Computed values

Crystal, Symmetry, Theory, Formation energy [eV/atom]
Pt2VGa, I4/mmm, DFT (r2SCAN), -0.7